Compound; Symmetry; Method; Remark; Formation energy [eV/atom]
Ba2H3Br; P-3m1; DFT-r2SCAN; -; -1.19
ZnIn₃PTe₃Se; P1, no. 1; DFT (LDA); doubtful: it includes the strain energy of another functional's geometry; -0.35
Ba₃Ca; P4/mmm, no. 123; DFT-HSE06; doubtful: it includes the strain energy of another functional's geometry; 0.02
CaCoMnGe₂; I4̄m2, no. 119; mBEEF; doubtful: it includes the strain energy of another functional's geometry; -0.39